CuRe2Co3Si3 (Amm2) by LAK (remark: doubtful: it includes the strain energy of another functional's geometry) -> ΔH_mix relative to ReCoSi (P-62m) and CuCoSi (P-62m) 86.22 meV/atom